When the intermetallic TiIr(010) surface in Cmcm (slab thickness = 8.2 Å) is calculated with hybrid DFT (HSE06) (remark: doubtful: it includes the strain energy of another functional's geometry), the surface energy γ is 2.7 J/m2. We ran r²SCAN+SOC on the intermetallic Ti4MoIr3(100) surface in I4/mmm (slab thickness = 8.8 Å) (remark: doubtful: it includes the strain energy of another functional's geometry) and found that its surface energy γ is 2.4 J/m2. We ran DFT-PBEsol on the intermetallic Sr2AgBi(110) surface in Fm-3m (slab thickness = 8.4 Å) and found that its surface energy γ is 0.6 J/m2. We ran HSEsol+SOC on the intermetallic MgAuZn2(100) surface in I-4m2 (slab thickness = 10.1 Å) (remark: doubtful: it includes the strain energy of another functional's geometry) and found that its surface energy γ is 1.1 J/m2. We ran mBEEF on the (100) surface of SrAuGa2Sn in Imm2 (4.4 Å film) (remark: doubtful: it includes the strain energy of another functional's geometry) and found that its surface energy γ is 0.7 J/m2. We ran hybrid DFT (HSE06) on the (10-10) surface of AgAlO2 in P63/mmc (10.0 Å film) and found that its surface energy γ is 0.8 J/m2. When the intermetallic BaSr2Pd(001) surface in Cmcm (slab thickness = 15.5 Å) is calculated with r²SCAN+SOC, the surface energy γ is 0.4 J/m2. When the (010) face of Cd4HgTe5 (cadmium mercury telluride) in Cm (slab thickness = 4.6 Å) is calculated with hybrid DFT (HSE06), the surface energy γ is 0.2 J/m2. When the (11-20) surface of Pb4SnS2Se3 in R-3m (6.4 Å film) is calculated with DFT-PBEsol, the surface energy γ is 0.6 J/m2. When the (11-20) surface of Hf2TiVN4 in R-3m (6.2 Å film) is calculated with DFT (r2SCAN), the surface energy γ is 2.8 J/m2. When the (11-20) surface of Li2Nb2Se3S in P3m1 (6.9 Å film) is calculated with HISS (remark: doubtful: it includes the strain energy of another functional's geometry), the surface energy γ is 1.3 J/m2. We ran DFT (LDA) on the Sc2Ge2Se5(010) surface in Cm (slab thickness = 5.5 Å) (remark: doubtful: it includes the strain energy of another functional's geometry) and found that its surface energy γ is 0.4 J/m2. We ran vdW-DF3-opt2 on the (100) surface of SrRhNiGa2 in I-4m2 (4.1 Å film) (remark: doubtful: it includes the strain energy of another functional's geometry) and found that its surface energy γ is 1.2 J/m2. When the intermetallic CaAu2In2(100) surface in I4/mmm (slab thickness = 8.6 Å) is calculated with WC (remark: doubtful: it includes the strain energy of another functional's geometry), the surface energy γ is 0.8 J/m2. We ran hybrid DFT (HSE06) on the (100) surface of Sr2TiO3F2 in P4/nmm (3.8 Å film) and found that its surface energy γ is 0.5 J/m2. When the (100) surface of Ca2PtO4 in Pbam (8.6 Å film) is calculated with hybrid DFT (HSE06), the surface energy γ is 2.0 J/m2. We ran DFT (r2SCAN) on the (101) face of Hf2WSi2 (hafnium tungsten silicide) in P4/mbm (slab thickness = 13.0 Å) and found that its surface energy γ is 2.7 J/m2. When the (110) face of Co2ZnSi (cobalt zinc silicide) in P4/mmm (slab thickness = 11.4 Å) is calculated with optPBE-vdW (remark: doubtful: it includes the strain energy of another functional's geometry), the surface energy γ is 1.8 J/m2. We ran WC on the K2MoO2S2(001) surface in C2/c (slab thickness = 8.2 Å) (remark: doubtful: it includes the strain energy of another functional's geometry) and found that its surface energy γ is 0.2 J/m2. We ran r²SCAN+SOC on the (010) face of Hf2ZrTiN2 (hafnium zirconium titanium nitride) in Amm2 (slab thickness = 11.2 Å) (remark: doubtful: it includes the strain energy of another functional's geometry) and found that its surface energy γ is 2.4 J/m2. We ran DFT (LDA) on the (100) face of PuPt2Si2 (plutonium platinum silicide) in P4/nmm (slab thickness = 8.4 Å) (remark: not the ground state; doubtful: it includes the strain energy of another functional's geometry) and found that its surface energy γ is 1.6 J/m2. When the (110) face of Ca3SnSe4 (calcium tin selenide) in P4/mmm (slab thickness = 11.8 Å) is calculated with DFT (r2SCAN), the surface energy γ is 0.4 J/m2. We ran DFT (LDA) on the (010) surface of TaNiGe in Pnma (3.7 Å film) (remark: doubtful: it includes the strain energy of another functional's geometry) and found that its surface energy γ is 2.5 J/m2. When the (11-20) surface of Mg2LaZn2Sn2 in R-3m (4.7 Å film) is calculated with MACE-MPA-0 (machine-learned potential), the surface energy γ is 0.6 J/m2. When the (001) surface of V5Al2 in C2/m (19.9 Å film) is calculated with PET-OMat-S (machine-learned potential), the surface energy γ is 2.4 J/m2. When the intermetallic RhPd5(101) surface in P4/mmm (slab thickness = 5.3 Å) is calculated with SevenNet-l3i5 (machine-learned potential), the surface energy γ is 1.2 J/m2. When the (101) surface of Hf2Ti4In2C in I4/mmm (4.9 Å film) is calculated with DFT (r2SCAN) (remark: doubtful: the reference from which the result counts may be unsound), the surface energy γ is 1.7 J/m2. When the (100) surface of TaPd3 in Pmmn (4.5 Å film) is calculated with EAM (force field), the surface energy γ is 1.3 J/m2. When the Pb3SnSSe3(010) surface in Cm (slab thickness = 4.2 Å) is calculated with hybrid DFT (HSE06), the surface energy γ is 0.1 J/m2. We ran hybrid DFT (HSE06) on the (010) face of HfVO4 (hafnium vanadium oxide) in P2/c (slab thickness = 5.1 Å) and found that its surface energy γ is 0.6 J/m2. We ran r²SCAN+SOC on the (11-20) face of TaNb2VC2 (tantalum niobium vanadium carbide) in P3m1 (slab thickness = 9.2 Å) (remark: doubtful: it includes the strain energy of another functional's geometry) and found that its surface energy γ is 3.3 J/m2. We ran hybrid DFT (HSE06) on the (100) face of Au4In2SnSb (gold indium tin antimonide) in I4/mmm (slab thickness = 11.2 Å) (remark: doubtful: it includes the strain energy of another functional's geometry) and found that its surface energy γ is 0.4 J/m2.